First-principles data

* Si5Ge6C (space group P3m1): GFN1-xTB (tight binding) average volume per atom 21.5 Å³/atom
* Fe9Al2Si (space group P-3m1): r²SCAN elastic stiffness constant C13 76.37 GPa, elastic stiffness constant C33 339.8 GPa, elastic stiffness constant C44 60.89 GPa, largest on-site spin moment 2.587 μ_B, ν_VRH 0.312, polycrystalline longitudinal elastic wave velocity vl 6.234 km s⁻¹